formula & space group & theory & E$_{onset}$ (α = 10 μm⁻¹) [eV] & optical reflectance for 589 nm light [%] & refractive index at 589 nm & extinction coefficient κ (λ = 589 nm) & refractive index at 193 nm & extinction coefficient κ (λ = 193 nm) \\
\hline
GaAlInN$_3$ & Cc & DFT (PBEsol) & 2.951 & 20.52 & 2.627 & 0.255 & 2.472 & 1.409 \\
Sr2Sb2O2Se3 & C2/m & DFT (r2SCAN) & 1.678 & 41.48 & 4.087 & 1.435 & 1.732 & 1.335 \\
BeHg$_3$S$_4$ & P-43m & hybrid DFT (HSE06) & 2.687 & 23.95 & 2.879 & 0.312 & 2.697 & 1.364 \\
Si$_8$P$_7$N & Cm & DFT (r2SCAN) & 1.811 & 36.98 & 3.927 & 0.805 & 1.754 & 2.694 \\